Simulation summary

ordered Ta0.5Nb0.5C (R-3m), -3% biaxial strain in the (0001) plane
functional: r2SCAN+D3(BJ)
electronic DOS in a window of about ±0.2 eV centered on the Fermi energy: 0.316 states/eV per atom
avg. Fermi velocity vF: 8.078 10⁵ m/s
strain energy: 42.85 meV atom⁻¹
mean in-plane stress σ∥ (positive = tensile): -21.67 GPa

NiCoHfSi2 (Cmme)
functional: r2SCAN
electronic DOS in a window of about ±0.2 eV centered on the Fermi energy: 0.525 states/eV per atom